crystal, symmetry, theory, remark, result
InZnAg6, "P4/mmm, tetragonal", r²SCAN, -, absorption of a small sphere in water (400 to 700 nm) 24 μm²/μm³; absorption of a small sphere in water (700 to 1350 nm) 1.7 μm²/μm³
Rb2Mg2InBr7, I4/mmm, r2SCAN+rVV10, -, mean Bader charge (Rb) 0.86 e; mean Bader charge (Mg) 1.72 e; mean Bader charge (In) 0.80 e; mean Bader charge (Br) -0.85 e
ZnCu3K2F12, "R-3m, rhombohedral", r²SCAN, -, magnetisation 0.069 T; spin polarisation at Fermi level 50 %
BiGaO3, Pcca, HSE06, -, calculated band gap 3.11 eV
TcCsH2F8, "P-1, triclinic", HSE06, -, calculated band gap 2.33 eV
Bi2Ba6PS, "P2_1/c, monoclinic", r2SCAN+rVV10, -, states at the Fermi level per eV per atom of its element (Ba 5d) 0.47; states at the Fermi level per eV per atom of its element (Bi 6s) 0.016; states at the Fermi level per eV per atom of its element (Bi 6p) 0.12; states at the Fermi level per eV per atom of its element (P 3p) 0.057; states at the Fermi level per eV per atom of its element (S 3p) 0.028
SrRu2GeN, Cmcm, r²SCAN, -, volume 16.2 Å³ per atom
Rh2V3Ta3, "Pmm2, orthorhombic", r²SCAN, -, interband ε2 (0.5 eV) 104; interband ε2 (0.75 eV) 79; interband ε2 (1 eV) 52; interband ε2 (1.25 eV) 52; interband ε2 (1.5 eV) 55; interband ε2 (2 eV) 42
Mn3V5, "P4/mmm, tetragonal", r²SCAN, "metallic, and in good metals electrons carry most of the heat", bulk over shear modulus 0.87; longitudinal sound speed 5.27 km/s; transverse sound speed 3.55 km/s; mean sound speed 3.88 km/s; Debye temperature 495 K; minimum lattice thermal conductivity 1.3 W/(m K)
FeSc6Sb2, "P-62m, hexagonal", r²SCAN, -, resistivity times mean free path along worst axis 38.3 ×10⁻¹⁶ Ω m²; spin polarisation of current 31 %
Sc2BaP2, "I4/mmm, tetragonal", r2SCAN+rVV10, -, states at the Fermi level per eV per atom of its element (Ba 5d) 0.29; states at the Fermi level per eV per atom of its element (Sc 3d) 0.71; states at the Fermi level per eV per atom of its element (P 3p) 0.044
ThNaCsF6, "P-3, trigonal", r²SCAN, -, "electrons per atom (filled shells, Cs 5p) 5.9; band centre from the valence band top (filled shells, Cs 5p) -4.17 eV; electrons per atom (filled shells, Th 6d) 1.1; band centre from the valence band top (filled shells, Th 6d) -2.21 eV; electrons per atom (filled shells, Th 5f) 0.5; band centre from the valence band top (filled shells, Th 5f) -1.30 eV"
Zr4Mn2In5, P2/m, r²SCAN, -, site moments (Mn) 3.14 μB
ZrAg2Cl6, "R-3, rhombohedral", r2SCAN+rVV10, -, nearest neighbours (Zr–Cl) 2.48 Å; nearest neighbours (Ag–Cl) 2.59 Å
Zn9Rh2La3, "Immm, orthorhombic", r²SCAN, -, resistivity times mean free path along worst axis 29.3 ×10⁻¹⁶ Ω m²
Bi6SnIn8, "R-3, rhombohedral", r2SCAN+rVV10, -, states at Fermi level with spin-orbit coupling 0.47 per eV per atom